Computed values

Compound & System & Method & Remark & Quadrupole coupling C_Q of ⁷¹Ga [MHz] \\
\hline
amorphous InGaZnO4 of low density (4.75 g/cm³) & Ga atom (bonded to 4 O; 3.94 Å from the defect) at an O vacancy holding two H (charge +2; as one H on metal and a hydroxyl; the missing O was bonded to 2 In, 1 Ga and 1 Zn; nearest metals Zn at 2.0 Å, Ga at 2.1 Å, In at 2.6 Å, In at 2.7 Å and Ga at 3.3 Å) & LAK on r2SCAN geometries & such values missed their lab check; a learned potential made the glass & 10.4 \\